Simulation summary

crystal & space group & system & functional & remark & result & experimental value \\
\hline
HfPtS4 & P3m1 & on the lattice of HfSnS4 & r²SCAN+rVV10 & - & calculated E$_g$^dir 1.740 eV & - \\
Rh$_3$Te$_8$ & R-3 & under uniaxial strain of -2.25% in the [1-100] direction, other dimensions fixed & PW91 & - & calculated energy gap 0.00 eV & - \\
HgNi$_4$Mn$_2$Ge & R-3m & - & DFT-LDA & - & net magnetic moment μ 0.96 μB/atom & - \\
TaSiC2 & P3m1 & +0.5% biaxial strain in the (0001) plane & GGA-PBE & - & out-of-plane strain normal to (0001) -0.278 % & - \\
Al$_2$SeS & P-6m2 & under biaxial strain of +0.8% in the (0001) plane & r²SCAN+D4 & - & mean atomic volume 23.7 Å^3/atom & - \\
Ge$_3$SiO$_8$ & R-3 & under biaxial strain of +1.2% in the (0001) plane & GGA-PBEsol & - & strain energy per atom 3.985 meV/atom; mean biaxial stress (tension positive) 6.691 GPa & - \\
CuInO & C2/m & - & GGA-PBE & - & ΔE$_f$ -0.43 eV per atom & - \\
2H-SiC & P63mc & -3% uniaxial strain along [1-100] & PET-MAD-S 1.6+D3(BJ) (machine-learned potential) & - & strain energy per atom 12.82 meV/atom; axial stress under uniaxial loading (tensile positive) -13.50 GPa & - \\
WPBr & P-6m2 & at the lattice parameters of WPCl & PBE+D3(BJ) & - & mean distance to the closest neighbouring atom 2.549 Å; average nearest-neighbor distance at the 3-coordinate Br site 2.634 Å & - \\
SnSc$_3$C & Pm-3m & - & GGA-PBEsol & - & electronic density of states near the Fermi level (within about 0.2 eV) 0.486 states/eV per atom; G$_{VRH}$ 88.43 GPa; Young's modulus E in the Hill approximation 209.1 GPa; stiffness matrix element C11 244.6 GPa; stiffness matrix element C12 42.43 GPa; stiffness matrix element C44 80.86 GPa & - \\
alpha-boron & R-3m & - & HSE06@PBE & - & calculated E$_g$^dir 2.466 eV & B (amorphous): smallest direct gap = 1.38 eV (film, from spectral dependence of imaginary permittivity, optical constants) \\
Cu4ICl3 & P-43m & - & r2SCAN meta-GGA & doubtful & shortest center-to-vertex distance in the I coordination polyhedron 2.566 Å; distance from I to its farthest first-shell neighbor 2.566 Å & - \\
Pb$_2$SiSe$_4$ & P2$_1$/c & +3% strain applied along the [001] axis & GGA-PBE & - & strain energy per atom 1.320 meV/atom; axial stress under uniaxial loading (tensile positive) 0.470 GPa & - \\
GaP (gallium phosphide) & I4mm & at p = 1.5 GPa & optB88-vdW & - & density of states at the Fermi energy 0.378 states/eV per atom; avg. Fermi velocity v$_F$ 8.126 10⁵ m/s & - \\
AlGa$_3$AsSb$_3$ & P3m1 & - & DFT-LDA & - & calculated energy gap 0.00 eV & - \\
Cd$_4$SeTe$_3$ & P-4m2 & - & PET-OMAD-S (machine-learned potential) & - & mean atomic volume 32.6 Å^3/atom & - \\
SnPbGeSi & Pmm2 & +3% biaxial strain in the (001) plane, other dimensions held & PET-OMAD-S (machine-learned potential) & - & strain energy per atom 15.78 meV/atom; mean biaxial stress (tension positive) 2.739 GPa & - \\
Ge$_5$Si & Imm2 & - & GGA-PBEsol & - & mean atomic volume 22.3 Å^3/atom & - \\
cubic BaSnO3 & Pm-3m & +0.75% uniaxial strain along [110] & PET-OMat-S (machine-learned potential) & without LO-TO splitting & highest phonon wavenumber at q = 0 (without LO–TO splitting) 571 1/cm & BaSnO3 (cubic perovskite, Pm-3m): highest zone-centre phonon = 723 cm⁻¹ (single crystal, LO3 mode, flux-grown, far-IR spectroscopy) \\
Al$_2$Co$_2$Ti$_3$ & C2/m & under biaxial strain of -0.75% in the (001) plane & MACE-MPA-0 (machine-learned potential) & - & strain energy per atom 0.893 meV/atom; mean biaxial stress (tension positive) -1.326 GPa & - \\
zincblende germanium carbide & F-43m & under biaxial strain of -1.5% in the (110) plane & GGA-PBEsol & - & effective mass of electrons 0.32 m_e & - \\
SbNi2AlO6 & R3 & - & DFT-LDA & - & effective mass of electrons 0.35 m_e & - \\
wurtzite CdTe & P63mc & -3% biaxial strain in the (0001) plane, other dimensions held & GGA-PBE & - & m$_h$* (harmonic average over directions) 0.173 m_e; strain energy per atom 19.15 meV/atom; mean biaxial stress (tension positive) -2.814 GPa & unstrained CdTe (F-43m): hole mass = 0.63 m_e \\
zinc-blende GaAs & F-43m & - & HSE06 hybrid DFT & - & calculated energy gap 1.41 eV & band gap = 1.4 eV (zincblende) \\
Pd$_4$YSrC$_4$ & F222 & - & GGA-PBEsol & - & ΔE$_f$ 0.44 eV per atom & - \\
SnGeSe$_2$ & - & freestanding sheet & DFT-LDA & - & valence band maximum below the vacuum level 4.76 eV & - \\
InGaSb$_2$ & C2/m & - & DFT-LDA & without LO-TO splitting & highest phonon wavenumber at q = 0 (without LO–TO splitting) 143 1/cm & - \\
Ba2Sb2O5 & P21/c & +1% biaxial strain in the (001) plane & CHGNet 0.3.0 (machine-learned potential) & - & mean atomic volume 19.5 Å^3/atom & - \\
PbSiGe$_2$ & P-4m2 & under biaxial strain of +1% in the (001) plane & rev-vdW-DF2 & - & electronic density of states near the Fermi level (within about 0.2 eV) 0.115 states/eV per atom; strain energy per atom 1.336 meV/atom; mean biaxial stress (tension positive) 0.778 GPa & - \\
ZrSnSe4 & P2/m & - & GGA-PBEsol & - & electronic density of states near the Fermi level (within about 0.2 eV) 0.245 states/eV per atom & - \\
SnSSe & P6$_3$mc & (0001)-plane biaxial strain: +1.5%, cell clamped out of plane & DFT-LDA & - & calculated E$_g$^dir 0.777 eV & - \\
Sn$_2$S$_3$Se & Imm2 & -1.2% strain applied along the [100] axis & r2SCAN meta-GGA & doubtful & m$_h$* (harmonic average over directions) 0.571 m_e & - \\